Calculated properties

optB88-vdW//rev-vdW-DF2 predicts that atomic N on Co(0001) (remark: the same calculation in rev-vdW-DF2 missed its lab check) has a formation energy (against NH3(g) and H2(g)) of 0.24 eV. r²SCAN predicts that N_O in amorphous In-Zn oxide (In:Zn = 1:3) (E$_{F}$ = E$_{C}$, relative to ½N$_{2}$ and ½O$_{2}$, O site bonded in the pristine host to Zn at 1.93, 2.02 and 2.03 Å and In at 2.11 Å) (remark: a learned potential made the glass; not checked against measurements, and a related check on crystals missed; a single hole may be bound too weakly; one site in one model) has a formation energy (charge 0) of 4.21 eV.